First-principles data

* MnCuSr₂O₃S in P4/nmm, no. 129, (101)-oriented surface: r2SCAN work function φ 3.80 eV
* InAs₂Se₆ in C2/c, no. 15, (001)-oriented surface: r2SCAN+rVV10 work function φ 5.53 eV
* SrAu₂Sb₂ (strontium gold antimonide) in P2₁/m, no. 11, (112̄)-oriented surface: r2SCAN+rVV10 work function φ 4.12 eV
* Magnéli phase V₆O₁₁, (103)-oriented surface: r2SCAN+rVV10 work function φ 5.02 eV
* Fe₅Ge (iron germanide) in P3̄m1, no. 164, (011̄2)-oriented surface: r2SCAN work function φ 4.67 eV
* Tm₂Hg intermetallic in I4/mmm, no. 139, (102)-oriented surface: r2SCAN+rVV10 work function φ 3.60 eV
* MgGaAl intermetallic in Pnma, no. 62, (100)-oriented surface: r2SCAN work function φ 3.52 eV
* PbZr₂O₂ (lead zirconium oxide) in I4/mmm, no. 139, (105)-oriented surface: r2SCAN work function φ 4.10 eV
* BaPb₂Bi₂ intermetallic in I4/mmm, no. 139, (110)-oriented surface: r2SCAN+rVV10 work function φ 3.49 eV
* L10 AuPd in P4/mmm, no. 123, (201)-oriented surface: r2SCAN work function φ 5.17 eV
* Y₂Ni₂Ga intermetallic in Immm, no. 71, (112)-oriented surface, spin-unpolarized: r2SCAN work function φ 3.50 eV
* Nb₂PtTe₆ (niobium platinum telluride) in C2/m, no. 12, (403̄)-oriented surface: r2SCAN+rVV10 work function φ 4.91 eV
* Zr₂Co₂In intermetallic in P4/mbm, no. 127, (210)-oriented surface: r2SCAN work function φ 3.62 eV
* SrRhCd intermetallic in P2₁/c, no. 14, (100)-oriented surface: r2SCAN work function φ 3.79 eV
* Sc₂BiSe (scandium bismuth selenide) in P6₃/mmc, no. 194, (101̄0)-oriented surface: r2SCAN+rVV10 work function φ 3.99 eV
* ordered TbTe₀.₂₅S₀.₇₅ in P6₃/mmc, no. 194, (101̄6)-oriented surface: r2SCAN+rVV10 work function φ 3.09 eV
* Sc2NbN3 in P-3m1, (01-12) surface: r2SCAN work function φ 2.49 eV
* CeOs₂Si₂ (cerium osmium silicide) in I4/mmm, no. 139, (001)-oriented surface: PBEsol work function φ 2.59 eV
* HfZr₄O (hafnium zirconium oxide) in C2/c, no. 15, (401̄)-oriented surface: r2SCAN work function φ 3.32 eV
* Hf₂Ni₃As₃ (hafnium nickel arsenide) in Pnma, no. 62, (100)-oriented surface, spin-unpolarized: r2SCAN work function φ 3.86 eV
* Fe2Zn in P-3m1, (01-11) surface: r2SCAN work function φ 4.60 eV
* PrAu₂In₄ intermetallic in Pnma, no. 62, (010)-oriented surface: r2SCAN work function φ 3.98 eV
* Sc₂Zr₃N₄ (scandium zirconium nitride) in P3̄m1, no. 164, (101̄2)-oriented surface: r2SCAN work function φ 3.06 eV
* PrAl2Si2 in P-3m1, (10-11) surface: r2SCAN work function φ 3.47 eV
* A15 AuTa₃, (221)-oriented surface: r2SCAN work function φ 4.03 eV
* Th₅BS₄ in I4/m, no. 87, (310)-oriented surface: r2SCAN work function φ 2.39 eV
* V-phase Ni₄Ti₄Si₇, (312)-oriented surface, spin-unpolarized: r2SCAN work function φ 4.47 eV
* SrAg₂In₅ intermetallic in Immm, no. 71, (100)-oriented surface: r2SCAN work function φ 3.98 eV
* Hf₃SnC (hafnium tin carbide) in Cmcm, no. 63, (130)-oriented surface: r2SCAN work function φ 4.03 eV
* BaNi2P2 in I4/mmm, (105) surface, no spin: r2SCAN work function φ 2.81 eV
* Zr₂MoSi₂ (zirconium molybdenum silicide) in P4/mbm, no. 127, (201)-oriented surface: r2SCAN work function φ 4.26 eV
* Tb₂Cr₂C₃ (terbium chromium carbide) in C2/m, no. 12, (001)-oriented surface: r2SCAN work function φ 2.46 eV